{"compound": "Pb4TeS3", "space_group": "Pm-3m", "method": "HSE06 hybrid DFT", "remark": "doubtful: it includes the strain energy of another functional's geometry", "PbTe–PbS mixing energy (Fm-3m endmembers as reference) [meV atom⁻¹]": 78.85}
{"compound": "Pb2TeS", "space_group": "P4/mmm", "method": "DFT-LDA", "remark": "doubtful: the cell and its end members may not have kept one structure", "PbTe–PbS mixing energy (Fm-3m endmembers as reference) [meV atom⁻¹]": 87.64}
{"compound": "Pb4Te3S", "space_group": "Pm-3m", "method": "HSE06 hybrid DFT", "remark": "doubtful: it includes the strain energy of another functional's geometry", "PbTe–PbS mixing energy (Fm-3m endmembers as reference) [meV atom⁻¹]": 63.72}